Task: estimate the r²SCAN result for the Zn17RhW18N36 (111) surface [#12] (remark: perhaps lowered by a distortion).
Answer: surface energy σ 2.06 J m⁻²

Q: What does r²SCAN give for the HfTiRe (211) surface [#74]?
A: The surface energy σ is 2.65 J m⁻².

Q: What does r²SCAN give for the (101) surface of Zr2Cu2In [P42/mnm]?
A: The surface energy σ is 1.71 J m⁻².

Q: What does r2SCAN+U give for the Y16CrMo15O48 (112) surface [#2]?
A: The surface energy σ is 1.61 J m⁻².

Q: What does r²SCAN give for the ScZn8In7P8S8 (2-14) surface [#1]?
A: The surface energy σ is 0.57 J m⁻².

Task: estimate the r²SCAN result for the Ca2MgCu2 (221) surface [#15].
Answer: surface energy σ 0.83 J m⁻²

Q: What does r2SCAN+rVV10 give for the CaGaAlSe4 (310) surface [#125]?
A: The surface energy σ is 0.47 J m⁻².

Task: estimate the r2SCAN+rVV10 result for the CsSbI4 (110) surface [#15].
Answer: surface energy σ 0.13 J m⁻²

Task: estimate the r2SCAN+rVV10 result for the BaSb2 (001) surface [#11].
Answer: surface energy σ 0.61 J m⁻²

Q: What does r²SCAN give for the Ga4SnO8 (20-1) surface [#12]?
A: The surface energy σ is 0.83 J m⁻².

Q: What does r²SCAN give for the (20-23) surface of Cu2ZrSn [P63/mmc]?
A: The surface energy σ is 1.55 J m⁻².

Q: What does r²SCAN give for the Zr4CoCu (001) surface [#97]?
A: The surface energy σ is 1.83 J m⁻².

Task: estimate the r²SCAN result for the (10-1) surface of Ba6Au3Sb [P21/m].
Answer: surface energy σ 0.41 J m⁻²

Q: What does r²SCAN give for the In3Mo15S19 (010) surface [#11]?
A: The surface energy σ is 0.69 J m⁻².

Task: estimate the PBEsol result for the Ta5Si3N (10-11) surface [#193].
Answer: surface energy σ 2.48 J m⁻²

Task: estimate the r²SCAN result for the Nb5Ga4 (11-22) surface [#193].
Answer: surface energy σ 2.09 J m⁻²